harmonic transition-state theory on optB88-vdW//rev-vdW-DF2 run on reaction Ir(MeCp)* + O* → Ir* + cyclo[C(CH3)CH(O)CHCHCH]* on Ir(100) (remark: the same calculation in rev-vdW-DF2 missed its lab check on barriers; the saddle is only one stage's, and another may be higher; DFT didn't follow the whole path) finished: log10 of the forward rate constant in s⁻¹ (200 °C, per site at unit coverages) = -14.1, log10 of the forward rate constant in s⁻¹ (300 °C, per site at unit coverages) = -9.6, log10 of the forward rate constant in s⁻¹ (400 °C, per site at unit coverages) = -6.5, log10 of the backward rate constant in s⁻¹ (300 °C, per site at unit coverages) = -1.5
HSE06 hybrid DFT run on orthorhombic YF3 (space group Pnma), Si on F's site, on the 4c site with 3 Y + 8 F neighbours at a mean 2.63 Å (remark: this charge state isn't settled) finished: distance from the Si atom to its nearest neighbour, F (charge +5) = 1.67 Å, displacement of the Si atom from the lattice site (charge +5) = 1.84 Å, distance from the Si atom to its nearest neighbour, F (charge +3) = 1.74 Å, displacement of the Si atom from the lattice site (charge +3) = 1.50 Å, distance from the Si atom to its nearest neighbour, F (charge +1) = 1.83 Å, displacement of the Si atom from the lattice site (charge +1) = 0.86 Å
r2SCAN on HSE06 geometries run on wurtzite gallium nitride (space group P6₃mc, #186), complex of a Cd atom occupying a Ga lattice site and a F atom occupying a N lattice site (CdGa–FN), charge 0, spin 1/2, about C1 symmetry, nucleus: N with 3 Ga at 1.89 to 1.91 Å and 1 Cd at 2.16 Å, 3.82 Å from the atom with the most spin (remark: this charge is never the stable one; in a test radical the isotropic part was over 25% off the all-electron value) finished: isotropic ¹⁴N hyperfine coupling a = 13.1 MHz, axial ¹⁴N hyperfine coupling b (A∥ = a + 2b) = 1.77 MHz
ωB97X-D3(BJ) run on vapor-phase ligand-exchange reaction of Ti(N(CH₃)₂)4 with SiH₂I₂ to Ti(N(CH₃)₂)3I + SiH₂IN(CH₃)₂ finished: Ti-I distance (new bond in the first product) = 2.63 Å, Ti-I Mayer bond order (new bond in the first product) = 0.97, Hirshfeld charge on the Ti in the first product = 0.41 e, Si-N distance (new bond in the second product) = 1.70 Å, Si-N Mayer bond order (new bond in the second product) = 1.20, Hirshfeld charge on the Si in the second product = 0.32 e
r2SCAN+rVV10 run on amorphous SiO2 with 4.1 OH per nm², band of the O-H stretch of hydrogen-bonded OH bonded to Si (one mode per cell) at the reacting site after the step O-H* + (O)2MoCl3* → (O)3MoCl2* + HCl (earlier: MoCl5 binds at O-H and loses Cl as HCl, then the grafted group loses Cl as HCl to another O-H), 1.5 nm² cell (remark: such values missed their lab check in r2SCAN+rVV10; one small patch, and a learned potential made the glass; the product may have lower forms; rough for a hydrogen-bonded group) finished: anharmonic wavenumber (Morse estimate) = 3448 cm-1
HSE06//r2SCAN+rVV10 run on amorphous Si₂N₂O whose surface holds 1.7 NH₂, 3.4 OH and 3.4 NH per nm², following adsorption of 3.4 HCl per nm², 1.18 nm² surface cell (remark: a rebuilt layer, which a real surface needn't reach; one patch of a glass that a learned potential made; the starting surface has a lower form) finished: shift of the vacuum level from the unmodified surface (against the potential deep in the slab) = 0.85 eV
HSE06 on r2SCAN geometries run on non-crystalline Ga-Zn oxide of metal composition Ga:Zn = 2:1, O atom (bonded to 3 Ga; 2.79 Å from the defect) at interstitial H (charge -1; as H on metal; nearest metals Ga at 1.5 Å, Zn at 2.2 Å, Ga at 2.7 Å, Ga at 3.2 Å and Zn at 3.7 Å) (remark: such values missed their lab check; a learned potential made the glass; usually not the lowest form at this charge) finished: quadrupole coupling C_Q of ¹⁷O = 5.67 MHz
r2SCAN+rVV10 run on amorphous HfSiO4, reaction Hf-O + H2S → Hf-SH + H-O of one molecule with one Hf-O bond, at one 2.09 Å bond picked for a low transition state, with the attacked Hf bonded to 6 O, and the leaving O to 3 Hf at angles of 97° and 151° to the bond, at the transition state (remark: a learned potential made the glass; other bonds change too; the attacked bond doesn't fully break) finished: imaginary wavenumber with the rest of the glass held still = 673 cm-1, distance from the attacked Hf to the leaving O = 2.19 Å, distance from the attacked Hf to the molecule's S = 2.76 Å, distance from the molecule's S to the transferred H = 1.61 Å, distance from the leaving O to the transferred H = 1.25 Å